Computed values

Formula & Space group & Case & Method & Remark & Result & experimental value \\
\hline
GeSi2O6 & C2 & - & HSE06 & - & calculated maximum gap around the Fermi energy 6.692 eV; calculated ε(lowest unoccupied) − ε(highest occupied) 6.692 eV & - \\
AgLa$_3$GeS$_7$ & P6$_3$ & neutral La vacancy (VLa), 24-atom cell & revPBE+D3(BJ) & doubtful: the moment doesn't fit the electron count, so bands are partly filled on this k-mesh & calculated maximum gap around the Fermi energy 1.693 eV; calculated ε(lowest unoccupied) − ε(highest occupied) 0.000 eV & undoped AgLa3GeS7 (hexagonal, P63): band gap = 2.5 eV \\
Sn$_2$ZnMgO$_6$ & R3 & neutral Sn vacancy (VSn) (site 2 of 2), 40-atom cell & PBE & - & calculated maximum gap around the Fermi energy 1.563 eV; calculated ε(lowest unoccupied) − ε(highest occupied) 0.000 eV & - \\
CdZnTe2 & P3m1 & As substituting for Te (next to 3 Cd and 1 Zn), 25% As & rSCAN & - & calculated maximum gap around the Fermi energy 0.878 eV; calculated ε(lowest unoccupied) − ε(highest occupied) 0.000 eV & - \\
Ga$_9$InAl$_2$N$_{12}$ & Cm & - & PBEsol & - & calculated maximum gap around the Fermi energy 1.972 eV; calculated ε(lowest unoccupied) − ε(highest occupied) 1.972 eV & - \\
Li2MnO2 & P-3m1 & N substituting for O, 25% N & PBEsol & - & calculated maximum gap around the Fermi energy 0.511 eV; calculated ε(lowest unoccupied) − ε(highest occupied) 0.000 eV & - \\
Ge3Si3N8 & Cc & - & PBEsol & - & calculated maximum gap around the Fermi energy 3.388 eV; calculated ε(lowest unoccupied) − ε(highest occupied) 3.388 eV & - \\
zinc blende cadmium telluride & F-43m & neutral Te vacancy (VTe), 32-atom cell & HSE06@PBE & - & calculated maximum gap around the Fermi energy 1.805 eV; calculated ε(lowest unoccupied) − ε(highest occupied) 1.805 eV & undoped CdTe (cubic, F-43m): band gap = 1.44 eV (direct) \\
H$_2$CoO$_2$ & C2/m & Ag dopant on a Co site (AgCo), 1 in 6 & B3LYP & doubtful: the moment doesn't fit the electron count, so bands are partly filled on this k-mesh & calculated maximum gap around the Fermi energy 2.442 eV; calculated ε(lowest unoccupied) − ε(highest occupied) 0.000 eV; net spin magnetisation per cell 3.5 μB; largest atomic spin magnetic moment 2.876 μB & - \\
TiZr$_2$HfO$_8$ & P-42m & neutral Ti antisite on the Zr site (TiZr), 24-atom cell & PBE & - & calculated maximum gap around the Fermi energy 2.647 eV; calculated ε(lowest unoccupied) − ε(highest occupied) 2.647 eV & - \\
AlGaCu$_2$Se$_4$ & I-4 & neutral interstitial Se (Se$_\text{i}$), 40-atom cell & optB86b-vdW & - & calculated maximum gap around the Fermi energy 0.724 eV; calculated ε(lowest unoccupied) − ε(highest occupied) 0.724 eV & undoped CuAl0.5Ga0.5Se2 (alloy): band gap = 2.21 eV (single crystal, 10 K, from A exciton series, wavelength-modulated reflectivity) \\
W$_2$S$_3$Se & Pmm2 & - & HSE06 & - & calculated maximum gap around the Fermi energy 1.401 eV; calculated ε(lowest unoccupied) − ε(highest occupied) 1.401 eV & - \\
Mo3S5Se & Cm & Cl substituting for S (site 3 of 5), 10% Cl & GFN1-xTB (tight binding) & - & calculated maximum gap around the Fermi energy 0.376 eV; calculated ε(lowest unoccupied) − ε(highest occupied) 0.000 eV & - \\
Al$_2$Ga$_2$P$_3$As & Amm2 & neutral P antisite on the As site (PAs), 32-atom cell & rSCAN & - & calculated maximum gap around the Fermi energy 1.737 eV; calculated ε(lowest unoccupied) − ε(highest occupied) 1.737 eV & - \\
SnSrF$_4$ & R-3m & - & PBEsol+D3(BJ) & - & calculated maximum gap around the Fermi energy 3.460 eV; calculated ε(lowest unoccupied) − ε(highest occupied) 3.460 eV & - \\
ScInGaN3 & P3m1 & O substituting for N (next to 3 Ga and 3 Sc), 8.33% O & PBE & - & calculated maximum gap around the Fermi energy 1.560 eV; calculated ε(lowest unoccupied) − ε(highest occupied) 0.000 eV & - \\